At the r2SCAN meta-GGA level, NaDy(SO$_{4}$)$_{2}$·H$_{2}$O (P3$_{1}$21) shows an n-type DOS effective mass of 0.55 m_e, a 300 K effective density of conduction-band states N$_{C}$ of 1e+19 cm^-3, an energy distance from the lowest conduction band to the next of 0.51 eV, a hole mass of 9.8 m_e, a density of states effective mass of holes of 19 m_e and a valence-band effective DOS at 300 K of 2.1e+21 cm^-3.

According to r2SCAN+rVV10, Rb2BiUTe4 (P2/m) has an n-type DOS effective mass of 0.41 m_e, a 300 K effective density of conduction-band states N$_{C}$ of 6.7e+18 cm^-3, an energy separation to the next conduction band of the same spin of 0.00 eV, a hole mass of 4.8 m_e, a density of states effective mass of holes of 6.0 m_e and a valence-band effective DOS at 300 K of 3.7e+20 cm^-3.

According to r2SCAN+rVV10, TbKCs$_{2}$Cl$_{6}$ (Fm-3m) has an n-type DOS effective mass of 3.6 m_e, a 300 K effective density of conduction-band states N$_{C}$ of 1.7e+20 cm^-3, an energy distance from the lowest conduction band to the next of 0.00 eV, a hole mass of 3.1 m_e, a density of states effective mass of holes of 11 m_e and a valence-band effective DOS at 300 K of 8.7e+20 cm^-3.

At the r2SCAN meta-GGA level, Na$_{2}$SiH$_{6}$ (Fm-3m) shows an n-type DOS effective mass of 0.40 m_e, a 300 K effective density of conduction-band states N$_{C}$ of 6.3e+18 cm^-3, an energy distance from the lowest conduction band to the next of 2.94 eV, a hole mass of 0.90 m_e, a density of states effective mass of holes of 2.2 m_e and a valence-band effective DOS at 300 K of 8e+19 cm^-3.

At the r2SCAN meta-GGA level, SrPuNbO6 (P-31c) shows an n-type DOS effective mass of 24 m_e, a 300 K effective density of conduction-band states N$_{C}$ of 2.9e+21 cm^-3, an energy separation to the next conduction band of the same spin of 0.00 eV, a hole mass of 30 m_e, a density of states effective mass of holes of 13 m_e and a valence-band effective DOS at 300 K of 1.2e+21 cm^-3.

At the r2SCAN+rVV10 level, RuCdCsBr$_{6}$ (C2) shows an n-type DOS effective mass of 6.7 m_e, a 300 K effective density of conduction-band states N$_{C}$ of 4.3e+20 cm^-3, an energy separation to the next conduction band of the same spin of 0.00 eV, an E$_{CBM}$(opposite spin) − E$_{CBM}$ of 1.15 eV, a hole mass of 12 m_e and a density of states effective mass of holes of 8.7 m_e.

According to r2SCAN+U, Pa$_{2}$NiO$_{6}$ (Pnnm) has an n-type DOS effective mass of 24 m_e, a 300 K effective density of conduction-band states N$_{C}$ of 2.9e+21 cm^-3, an energy separation to the next conduction band of the same spin of 0.00 eV, a hole mass of 11 m_e, a density of states effective mass of holes of 13 m_e and a valence-band effective DOS at 300 K of 1.2e+21 cm^-3.

At the r2SCAN+rVV10 level, C24H38N4NiO4P2S4 (P-1) shows an n-type DOS effective mass of 6.2 m_e, a 300 K effective density of conduction-band states N$_{C}$ of 3.9e+20 cm^-3, an energy separation to the next conduction band of the same spin of 1.01 eV, an E$_{CBM}$(opposite spin) − E$_{CBM}$ of 0.02 eV, a hole mass of 33 m_e and a density of states effective mass of holes of 5.9 m_e.

According to r2SCAN meta-GGA, Bi$_{2}$TmO$_{4}$Br (P4/mmm) has an n-type DOS effective mass of 0.28 m_e, a 300 K effective density of conduction-band states N$_{C}$ of 3.6e+18 cm^-3, an energy distance from the lowest conduction band to the next of 2.06 eV, a hole mass of 0.96 m_e, a density of states effective mass of holes of 1.9 m_e and a valence-band effective DOS at 300 K of 6.4e+19 cm^-3.

According to r2SCAN meta-GGA, VBa$_{2}$S$_{3}$F$_{2}$ (Pnma) has an n-type DOS effective mass of 12 m_e, a 300 K effective density of conduction-band states N$_{C}$ of 1.1e+21 cm^-3, an energy separation to the next conduction band of the same spin of 0.00 eV, an E$_{CBM}$(opposite spin) − E$_{CBM}$ of 0.66 eV, a hole mass of 29 m_e and a density of states effective mass of holes of 15 m_e.

According to r2SCAN+U, V$_{2}$SiO$_{4}$ (Fd-3m) has an n-type DOS effective mass of 1.4 m_e, a 300 K effective density of conduction-band states N$_{C}$ of 4.1e+19 cm^-3, an energy separation to the next conduction band of the same spin of 0.33 eV, a hole mass of 4.9 m_e, a density of states effective mass of holes of 7.6 m_e and a valence-band effective DOS at 300 K of 5.3e+20 cm^-3.

According to r2SCAN+rVV10, C$_{14}$H$_{13}$N$_{3}$O$_{8}$ (P-1) has an n-type DOS effective mass of 9.2 m_e, a 300 K effective density of conduction-band states N$_{C}$ of 7e+20 cm^-3, an energy distance from the lowest conduction band to the next of 0.00 eV, a hole mass of 5.0 m_e, a density of states effective mass of holes of 4.7 m_e and a valence-band effective DOS at 300 K of 2.5e+20 cm^-3.

According to r2SCAN+rVV10, PtCuCl$_{4}$ (C2/c) has an n-type DOS effective mass of 7.0 m_e, a 300 K effective density of conduction-band states N$_{C}$ of 4.7e+20 cm^-3, an energy separation to the next conduction band of the same spin of 0.00 eV, a hole mass of 1.9 m_e, a density of states effective mass of holes of 1.8 m_e and a valence-band effective DOS at 300 K of 6.2e+19 cm^-3.

According to r2SCAN meta-GGA, Li2Dy2ZrS6 (C2/m) has an n-type DOS effective mass of 1.5 m_e, a 300 K effective density of conduction-band states N$_{C}$ of 4.6e+19 cm^-3, an energy distance from the lowest conduction band to the next of 0.28 eV, a hole mass of 1.0 m_e, a density of states effective mass of holes of 2.8 m_e and a valence-band effective DOS at 300 K of 1.2e+20 cm^-3.

At the r2SCAN meta-GGA level, LiSbO$_{3}$ (Pnna) shows an n-type DOS effective mass of 0.44 m_e, a 300 K effective density of conduction-band states N$_{C}$ of 7.3e+18 cm^-3, an energy distance from the lowest conduction band to the next of 1.91 eV, a hole mass of 2.6 m_e, a density of states effective mass of holes of 3.4 m_e and a valence-band effective DOS at 300 K of 1.6e+20 cm^-3.

According to r2SCAN+rVV10, AuCsPSe$_{2}$S (C2/m) has an n-type DOS effective mass of 0.85 m_e, a 300 K effective density of conduction-band states N$_{C}$ of 2e+19 cm^-3, an energy distance from the lowest conduction band to the next of 0.38 eV, a hole mass of 1.1 m_e, a density of states effective mass of holes of 2.2 m_e and a valence-band effective DOS at 300 K of 8.3e+19 cm^-3.

According to r2SCAN+rVV10, RuCs$_{2}$Cl$_{5}$F (I4mm) has an n-type DOS effective mass of 24 m_e, a 300 K effective density of conduction-band states N$_{C}$ of 2.9e+21 cm^-3, an energy separation to the next conduction band of the same spin of 0.00 eV, a hole mass of 3.8 m_e, a density of states effective mass of holes of 4.5 m_e and a valence-band effective DOS at 300 K of 2.4e+20 cm^-3.

According to r2SCAN meta-GGA, dolomite-type BaTiB$_{2}$O$_{6}$ has an n-type DOS effective mass of 4.6 m_e, a 300 K effective density of conduction-band states N$_{C}$ of 2.4e+20 cm^-3, an energy distance from the lowest conduction band to the next of 0.25 eV, a hole mass of 2.4 m_e, a density of states effective mass of holes of 3.2 m_e and a valence-band effective DOS at 300 K of 1.4e+20 cm^-3.

According to r2SCAN meta-GGA, Ra2AmF8 (C2/m) has an n-type DOS effective mass of 17 m_e, a 300 K effective density of conduction-band states N$_{C}$ of 1.8e+21 cm^-3, an energy separation to the next conduction band of the same spin of 0.13 eV, an E$_{CBM}$(opposite spin) − E$_{CBM}$ of 1.91 eV, a hole mass of 6.3 m_e and a density of states effective mass of holes of 8.6 m_e.

According to r2SCAN meta-GGA, Ti$_{5}$CaBa$_{4}$O$_{15}$ (P4/mmm) has an n-type DOS effective mass of 2.1 m_e, a 300 K effective density of conduction-band states N$_{C}$ of 7.8e+19 cm^-3, an energy distance from the lowest conduction band to the next of 0.01 eV, a hole mass of 2.4 m_e, a density of states effective mass of holes of 4.8 m_e and a valence-band effective DOS at 300 K of 2.6e+20 cm^-3.

At the r2SCAN meta-GGA level, LaNb2O6Cl (Pnma) shows an n-type DOS effective mass of 1.0 m_e, a 300 K effective density of conduction-band states N$_{C}$ of 2.6e+19 cm^-3, an energy distance from the lowest conduction band to the next of 0.15 eV, a hole mass of 5.9 m_e, a density of states effective mass of holes of 6.6 m_e and a valence-band effective DOS at 300 K of 4.3e+20 cm^-3.

At the r2SCAN meta-GGA level, NbBiSr$_{2}$O$_{6}$ (P4mm) shows an n-type DOS effective mass of 6.1 m_e, a 300 K effective density of conduction-band states N$_{C}$ of 3.8e+20 cm^-3, an energy distance from the lowest conduction band to the next of 0.05 eV, a hole mass of 0.58 m_e, a density of states effective mass of holes of 1.9 m_e and a valence-band effective DOS at 300 K of 6.6e+19 cm^-3.

According to r2SCAN+rVV10, GaK$_{2}$Cl$_{4}$F (P4/mmm) has an n-type DOS effective mass of 0.57 m_e, a 300 K effective density of conduction-band states N$_{C}$ of 1.1e+19 cm^-3, an energy distance from the lowest conduction band to the next of 2.92 eV, a hole mass of 1.6 m_e, a density of states effective mass of holes of 2.1 m_e and a valence-band effective DOS at 300 K of 7.6e+19 cm^-3.

According to r2SCAN meta-GGA, FrClF3 (I4/mmm) has an n-type DOS effective mass of 15 m_e, a 300 K effective density of conduction-band states N$_{C}$ of 1.5e+21 cm^-3, an energy distance from the lowest conduction band to the next of 0.03 eV, a hole mass of 4.1 m_e, a density of states effective mass of holes of 13 m_e and a valence-band effective DOS at 300 K of 1.1e+21 cm^-3.